- gaseous Si(nBu)Cl3, name: butyltrichlorosilane: ωB97M-V without VV10//ωB97X-D3(BJ) permanent dipole moment (PDM) 2.25 D
- amorphous Al2O3 with 7.2 OH per 100 Å² of surface, reaction O-H* + MoO2Cl2 → O-MoO2Cl* + HCl at a full inhibitor layer of butyl(dimethylamino)dimethylsilane (bound by SiMe2(nBu)(NMe2) + H* → SiC6H15* + C2H7N; 2.7 per nm²), less one molecule per cell,, in-plane cell area 1.11 nm², pressure of the gas 10 Pa: transition-state theory on optB88-vdW//r²SCAN+rVV10 (remark: not checked against measurements; one patch of a glass that a learned potential made; the reference layer relaxed to a lower form; the slab has a lower form; with estimated vibrations) Arrhenius activation energy for reaction from the adsorbed state (400 °C) 0.85 eV, log k (base 10, k in s⁻¹) for the surface reaction from the adsorbed state at 400 °C 6.8, lg(k_rev/s⁻¹), T = 400 °C 9.0, log10 γ (γ = reaction probability per collision) at 400 °C -4.2
- Ta(C2H5)F4 surface species on an Al3Ta(110) slab with aluminum termination: rev-vdW-DF2 (remark: some starts fell apart, so it may be short-lived) nearest-neighbour distance from adsorbate Ta to surface Ta 2.71 angstrom, shortest Ta–Al bond length between adsorbate and surface 2.95 angstrom, shortest F–Al bond length between adsorbate and surface 1.81 angstrom, Ta–C bond length in the adsorbate 2.21 angstrom, d_C–C of the adsorbed species 1.54 angstrom, length of the longest Ta-F bond within the adsorbed species 2.19 angstrom
- gas-phase reaction B(SiMe3)3 → B(SiMe3)2 + SiMe3: PBE0-D3(BJ) (remark: not checked against measurements) bond dissociation energy at 298 K (as an enthalpy) 338.5 kJ/mol, reaction entropy at 298 K and 1 bar 215 J/(mol K)
- monoclinic HfO2 (P21/c), interstitial Ta: HSE06 hybrid DFT (remark: a lower state may be missing; spin-orbit coupling matters here, and is left out; less sure for a partly filled d or f shell; the host's gap may be too narrow; this method missed its lab check) trap level E_t − E_v (+3/+4) 3.05 eV, trap depth E_c − E_t (+3/+4) 2.63 eV, trap level E_t − E_v (+2/+3) 3.35 eV, trap depth E_c − E_t (+2/+3) 2.34 eV, trap level E_t − E_v (+1/+2) 4.11 eV, trap depth E_c − E_t (+1/+2) 1.58 eV
- wurtzite GaN alloyed with Zn and Si at 25% and 25% of the cation sites, respectively, zero pressure, single Ga24Zn12Si12N48 SQS realization, uniform (no nucleation or domain walls) switching through the layered hexagonal structure: r²SCAN+rVV10 (remark: not checked against measurements) energy barrier for polarization reversal 495.5 meV per formula unit, total energy change on polarization reversal with the dopant configuration frozen 11.3 meV per formula unit, c-axis spontaneous polarization, half the polarization change on switching 138.7 μC cm⁻²
- Mo(110), with half a layer of O in threefold hollows (2×1), Hf atom (bonded to 4 N, and to 2 O of the surface) of intact adsorbed Hf(NMe2)4, coverage 0.89 per nm²: r²SCAN+rVV10 (remark: partly dissociated, with a bond stretched by over 18%; at best metastable, as a reacted form is lower) shortest Hf–N bond 2.05 angstrom, longest Hf–N bond 2.45 angstrom, closest Hf–O contact distance to the surface 2.18 angstrom, length of the longest bond from hafnium to surface oxygen 2.24 angstrom, vertical distance above the highest heavy atom of the adsorbate-free surface 1.8 angstrom
- gaseous ZrF3Cl, name: chlorotrifluorozirconium: binary-encounter-Bethe (BEB) theory on Hartree-Fock orbitals with an ωB97M-V threshold (remark: not checked against measurements; Hartree-Fock's electronic state may differ from DFT's) total electron ionization cross section at 15 eV 0.470 Å², total electron ionization cross section at 20 eV 1.83 Å², total electron ionization cross section at 30 eV 4.64 Å², total electron ionization cross section at 50 eV 7.40 Å², total electron ionization cross section at 70 eV 8.47 Å², total electron ionization cross section at 100 eV 8.82 Å²